DFT results

## a free-standing (101) film of 5 cation layers cut from tetragonal (P42/nmc) ZrO2, indexed on a 3.6 × 3.6 × 5.2 Å cell, bare
r2SCAN+rVV10 results
remark: not checked against measurements
surface stress along the 7.19 Å cell edge (tensile positive): 5.31 N/m
τ⊥ (surface stress normal to the 7.19 Å cell edge, tension positive): 4.46 N/m
absolute in-plane shear surface stress parallel to the 7.19 Å cell edge: 0.35 N/m

## bare Cu(111) surface, reaction HfCp(NMe2)3 → C11H22HfN3* + H* (by C-H scission; HfCp(NMe2)3 = (cyclopentadienyl)tris(dimethylamido)hafnium) at a full inhibitor layer of ethanethiol (bound by EtSH → C2H5S* + ½ H2; 6.1 per nm²), less one molecule per cell,, surface cell area 1.48 nm², p = 10 Pa
transition-state theory on optB88-vdW//r2SCAN+rVV10 results
remark: not checked against measurements; the inhibitors move aside, over an unknown barrier; with estimated vibrations
Arrhenius activation energy of the reaction from the adsorbed state at 250 °C: 1.58 eV
log k (base 10, k in s⁻¹) for the surface reaction from the adsorbed state at 250 °C: -2.5
log10 of the probability of reaction per gas-surface collision at 250 °C: -13.2

## InGaZnO4 (amorphous, low density, 5.53 g/cm³), In atom (bonded to 5 O at 2.07 to 2.24 Å), quenched, defect-free, sample ID 7
r²SCAN results
remark: such values missed their lab check, which had only other elements; a learned potential made the glass
¹¹⁵In NMR quadrupolar coupling parameter C_Q: 289 MHz
quadrupolar asymmetry: 0.77

## hydroxylated monoclinic HfO2(-111), with 2.3 terminal OH and 2.3 bridging OH per nm², C atom (in C2H6HfO2; bonded to 3 H and O; C-O 1.40 Å) of the adsorbed product of the step O-H* + O-Hf(OMe)3* → (O)2Hf(OMe)2* + MeOH (earlier: Hf(OMe)4 monomer binds at O-H and loses OMe as MeOH), coverage 0.76 per nm²
r2SCAN on r2SCAN+rVV10 geometries results
remark: the product may have lower forms
atoms-in-molecules (AIM) charge on C in the ground state: 0.57 e
Q_Bader of C (final state, incl. core-hole charge): -0.52 e
Bader electrons gained by the adsorbate upon core-hole creation (overestimates the charge transfer): 0.18

## bare Mo(110) surface, inhibitor layer of butyltrihydroxysilane (bound by Si(nBu)(OH)3 → SiC4H11O3* + ½ H2), grafting density 0.7 molecules/nm², 1.54 nm² simulation cell
r2SCAN+rVV10 results
van der Waals surface coverage: 0.27
diameter of the largest opening between the molecules: 8.2 Å
⟨z_top⟩ of the adsorbed molecules relative to the surface: 5.1 Å

## an isolated pair of neutral Zn and Ag atoms, lowest electronic state found, spin-unrestricted
scalar-relativistic r2SCAN results
net number of unpaired spins at a separation of 2.2 Å: 1
net number of unpaired spins at a separation of 2.4 Å: 1

## amorphous Al2O3 capacitor with Mo(110) electrodes and 6.2 excess O atoms per nm², O atom (bonded to 1 Al at 1.87 Å and 3 Mo at 2.06 to 2.29 Å; 2.9 Å from the defect's centre; 1.4 Å outside the electrode's outer plane) at interstitial H (1.1 Å outside the electrode's outer plane) in a stack
PBEsol ΔSCF on r2SCAN geometries results
remark: atoms' shifts narrowly missed their lab check; one small model of the interface; the stack has a lower, rebuilt form
EB(O 1s, with defect) − EB(O 1s, same atom without defect): -0.06 eV
initial-state O 1s binding energy shift relative to the same atom in the defect-free structure: -0.07 eV
final-state component of the O 1s CLS vs. the same atom in the defect-free cell: 0.01 eV

## methylated a-SiO2 (SiOCH model) with 2.8 Si-CH3 and 1.4 OH per nm², reaction O-H* + SiMe2(C2H4CF3)(NMe2) → O-SiMe2(C2H4CF3)* + HNMe2 (SiMe2(C2H4CF3)(NMe2) = (dimethylamino)dimethyl(3,3,3-trifluoropropyl)silane), surface cell area 1.45 nm², p = 10 Pa
transition-state theory on optB88-vdW//r2SCAN+rVV10 results
remark: not checked against measurements; one patch of a glass that a learned potential made; the slab may have a lower form
activation energy from the local Arrhenius slope for gaseous product desorption at 250 °C: 0.35 eV
log10 k_des (k_des in s⁻¹) for the gaseous product at 250 °C: 12.0

## interstitial H at the Σ3 (112)[1-10] symmetric tilt grain boundary in CsCl-type RuAl, 1.15 solute atoms per nm²
RPBE results
remark: not checked against measurements
lowest segregation energy relative to the same kind of site in bulk RuAl (negative if bound): -0.29 eV

## NH2 adsorbed on Al-terminated θ-CuAl2(001), 1.46 nm² surface supercell
optB88-vdW//rev-vdW-DF2 results
remark: not checked against measurements
average formation energy per adsorbate with respect to NH3 and H2 gases, 0.7 adsorbates/nm²: -1.30 eV
average formation energy per adsorbate with respect to NH3 and H2 gases, 2.7 adsorbates/nm²: -1.21 eV
average formation energy per adsorbate with respect to NH3 and H2 gases, 5.5 adsorbates/nm²: -1.10 eV

## amorphous In-Ga-Zn-O (In:Ga:Zn = 3:1:1), O atom (bonded to 1 In and 3 Zn at 1.98 to 2.17 Å), quenched, defect-free, sample ID 4
HSE06 on r2SCAN geometries results
remark: such values missed their lab check; a learned potential made the glass
nuclear quadrupole coupling constant C_Q of ¹⁷O: 2.32 MHz

## monoclinic Ga2O3, nitrogen dopant on an oxygen site (NO), -1 charged defect at the triply coordinated O position with two Ga neighbors on tetrahedral sites
r²SCAN results
N off-centering distance d_off: 0.07 Å

## iodine-passivated Si(100)-2×1 surface with one iodine atom on each dimer atom, etch step (*Si)2(*SiI)SiI + HI(g) → (*Si)(*SiI)SiI2 + *SiH (HI breaking the Si-Si back bond), 1.18 nm² supercell
r2SCAN+rVV10 results
remark: includes the strain of a crowded layer
transition-state shift in the cell's outward dipole moment, referenced to the surface before the step: -0.08 e Å
Hirshfeld partial charge on the reacting iodine in the transition state: -0.12 e
Hirshfeld partial charge on the reacting hydrogen in the transition state: -0.04 e
change in surface-normal dipole per cell with products adsorbed vs. the pre-reaction surface (outward positive): 0.01 e Å

## β-phase Ga2O3(-201) with an amorphous Al2O3 overlayer, O vacancy (charge 0; 5.4 Å into the amorphous Al2O3 from the interface; nearest its centre are Al at 1.6 Å, Al at 1.6 Å and Al at 2.3 Å) in a stack
PBEsol on HSE06 geometries results
remark: atoms' shifts narrowly missed their lab check; one small model of the interface; the glass has partly ordered
defect-induced O 1s core-level binding energy shift (initial-state approximation, single atom at 2.8 Å from the defect centre, lower-valued of 2 groups there): -0.46 eV
initial-state ΔBE(O 1s) due to the defect (single atom, higher ΔBE of 2 site types 2.8 Å from defect center): -0.07 eV
defect-induced O 1s core-level binding energy shift (initial-state approximation, single atom at 3.0 Å from the defect centre, lower-valued of 2 groups there): -0.46 eV
initial-state ΔBE(O 1s) due to the defect (single atom, higher ΔBE of 2 site types 3.0 Å from defect center): -0.06 eV
initial-state O 1s binding energy shift due to the defect, for a single atom 3.1 Å from the defect centre: -0.52 eV
initial-state Al 2p binding energy shift due to the defect, for a single atom 3.2 Å from the defect centre: -0.25 eV

## amorphous In-Zn oxide (In:Zn = 1:1), In atom (bonded to 5 O and 1 H; to 6 O without the defect; 2.27 Å from the defect) at an O vacancy holding two H (charge 0; as two H on metals; the missing O was bonded to 4 In; nearest metals In at 2.1 Å, In at 2.1 Å, In at 2.3 Å, In at 2.5 Å and In at 3.5 Å)
r²SCAN results
remark: such values missed their lab check, which had only other elements; a learned potential made the glass; includes a lasting rearrangement of the glass
¹¹⁵In NMR quadrupolar coupling parameter C_Q: 196 MHz
quadrupolar asymmetry: 0.86

## hydrogen–niobium neutral-atom pair in isolation, lowest potential curve found, separated-atom asymptote set to zero
scalar-relativistic PBE0 results
remark: not checked against measurements
V(r = 1.2 Å): 1.193 eV
V(r = 1.3 Å): -0.425 eV
V(r = 1.4 Å): -1.466 eV

## β-Si3N4(0001) with 6.0 Si-H and 6.0 NH per nm², reaction N-H* + RuO4 → N-RuO3(OH)*, 1.50 nm² cell
r2SCAN+rVV10 results
remark: this method missed its lab check on barriers
apparent barrier (transition state vs. separated reactants): 1.15 eV

## Al/Ni-terminated NiAl(110) with one Al atom 4.2 Å below the surface replaced by Ag
RPBE on rescaled rev-vdW-DF2 geometries results
remark: the same calculation in rev-vdW-DF2 missed its lab check on pure metals
substitutional energy of Ag at the Al site (μ_Ag and μ_Al from the pure solids): 1.68 eV

## reaction SiH2I2* → SiH2I* + I* on Si-terminated PtSi(011) (axes b < a < c) precovered with 6.3 Cl per nm², 1.58 nm² surface supercell
optB88-vdW//rev-vdW-DF2 results
remark: the same calculation in rev-vdW-DF2 missed its lab check on clean surfaces' barriers; the barrier may be too high, as the path starts above the reactants' lowest state; the layer rearranges into a higher form than its reference, and a lower one may exist; it binds differently on the clean surface
transition-state energy relative to that on the clean surface, both referenced to the gas phase: 1.73 eV

## N-for-S substitution in a suspended 2H Janus MoSSe monolayer
HSE06 results
remark: such sites, shapes and spins missed their lab check
total spin moment, charge state -1: 0.0 Bohr magnetons
nearest-neighbor N–Mo distance in charge state -1: 1.99 Å
Bader charge on N (q = -1): -1.19 e

## hydroxylated α-Al2O3(0001) with 15.3 bridging OH/nm², after substitution of 5.1 OH/nm² by Cl, surface unit cell of 1.37 nm²
r2SCAN+rVV10 results
remark: a rebuilt layer, which a real surface needn't reach
mean Bader charge of lifted surface Al bonded to 2 Cl from the added atoms, before modification: 2.60 e
average Bader charge after modification on lifted surface Al bonded to 2 added Cl: 2.53 e

## trivalent silicon center (nearest neighbors: two Si, one O) near the interface in HfO2/Si(001) with an interfacial layer of nitrided SiO2, 0.4 Å beneath the top (001) surface of Si in contact with SiO2, interface 1
HSE06 results
remark: one site in one model; this method failed its lab check
energy level above the valence band of silicon for a vertical change of charge state from +1 to 0: 0.76 eV
E_relax after vertical transition (+1 → 0): 0.47 eV
mass-weighted displacement ΔQ between charge states +1 and 0: 3.5 amu^½ Å

## dissociative electron ionization of gaseous Zn(NiPr2) to rearranged NiPr2⁺ + Zn + 2e⁻
ωB97M-V//ωB97X-D3(BJ) results
remark: not checked against measurements
thermochemical threshold Eth(0 K): 5.54 eV

## freestanding anatase (I41/amd) TiO2 (110) slab with 12 cation layers, unpassivated
one-shot HSE06 on r2SCAN+rVV10 orbitals and geometries results
remark: this method missed its lab check; the k-mesh can miss a band edge
ionisation energy I from bulk Ev (mean of top and bottom faces): 7.99 eV

## AsH3 adsorbed on 4H-SiC(0001), with one H on each top Si atom, coverage 1.02 per nm², intact
r2SCAN+rVV10 results
shortest nonbonded distance from As of the adsorbed species to H of the substrate surface: 2.95 Å
largest Δr(As–H) upon adsorption: 0.002 Å

## AlN in P63mc, hexagonal, ordered alloy with scandium at a site fraction x = 1/4 on the aluminum sublattice, wurtzite-type, uncharged Al3ScN4 cell in space group P3m1 with full (0001) monolayers of Sc, [0001] tensile loading with all other stresses relaxed to zero
PBEsol results
tensile Cauchy stress σ at a strain of 15%: 33.8 GPa
tensile Cauchy stress σ at a strain of 17.5%: 34.3 GPa
tensile Cauchy stress σ at a strain of 18.8%: 33.6 GPa
tensile Cauchy stress σ at a strain of 20%: 31.5 GPa

## gas-phase reaction Nb(OMe)5 + NH3 → Nb(NH2)(OMe)4 + MeOH
transition-state theory on CCSD(T)//PBE0-D3(BJ) results
remark: not checked against measurements; the saddle lies below the separated products; the barrier from the reactants' complex may be much higher
log10 of the rate per molecule in s⁻¹ at a co-reactant partial pressure of 100 Pa and 200 °C: 0.2
log10 of the rate per molecule in s⁻¹ at a co-reactant partial pressure of 100 Pa and 300 °C: 0.5
log10 of the rate per molecule in s⁻¹ at a co-reactant partial pressure of 100 Pa and 400 °C: 0.7

## AlN:Lu (33.3 cat%), layered hexagonal structure with the layers fixed flat, in-plane cell vectors of the wurtzite phase's (0001) plane scaled by +1% biaxial strain, one special quasi-random Al32Lu16N48 cell
PBEsol results
remark: not checked against measurements
lattice parameter a: 3.350 Å
c: 4.606 Å

## the reaction SiBr3CH3* → SiBr2CH3* + Br* on Si-terminated Mo3Si(110)
optB88-vdW//rev-vdW-DF2 results
remark: the same calculation in rev-vdW-DF2 missed its lab check; DFT didn't follow the whole path
apparent activation energy relative to the gas-phase reactant: -0.52 eV

## Cl in place of one Si atom in the top plane of the Ni/Si-terminated NiSi(111) surface, axes b < a < c
rev-vdW-DF2 results
remark: this method missed its lab check on pure metals; metastable, as the impurity lies lower away from the site
energy to replace one silicon atom with chlorine, referred to gaseous HCl less half a molecule of H2 and to solid silicon: 0.24 eV
E_seg (vs. equivalent site 4.9 Å deep, negative when this site is preferred): -2.67 eV

## amorphous Ga-Zn oxide (Ga:Zn = 1:1), O atom (neighbours Zn at 1.82 Å (which has 3 O), Zn at 1.86 Å (4 O), Zn at 1.97 Å (4 O); 3.28 Å from the defect) at an O vacancy (charge 0; the missing O was bonded to 2 Ga and 2 Zn; nearest metals Ga at 1.4 Å, Ga at 1.6 Å, Zn at 2.3 Å, Zn at 2.8 Å and Zn at 2.9 Å)
r2SCAN ΔSCF results
remark: not checked against measurements; a learned potential made the glass
O 1s XPS binding energy shift vs. the mean over O atoms in the defect-free film: -0.95 eV

## aqueous Sn(OH)3-OSn(OH)3 + H2SO4 reaction (Sn–O cleavage, SnO2 cluster model), 1 M pre-complexed etchant, +3 explicit H2O, new metal-ligand bond forms first
ωB97M-V/SMD//B3LYP-D4 results
remark: this method missed its lab check; the metal has fewer neighbors than in many solids, so may react far more easily than its film; the metal may hold too few waters; ωB97M-V's barriers on metals are below measured ones; forms with a further bridge, which can be much lower, were left out
in vacuo electronic energy contribution to the free energy of activation at 25 °C: 113.0 kJ mol⁻¹
solvation part of ΔG_act (continuum model, T = 25 °C): -50.8 kJ mol⁻¹
vibrational zero-point term in the activation Gibbs energy at T = 25 °C: -5.2 kJ mol⁻¹
thermal enthalpy component of the free energy barrier at 25 °C: 1.0 kJ mol⁻¹
ΔG‡ − ΔH‡ at 25 °C (entropic term, −TΔS‡): -4.2 kJ mol⁻¹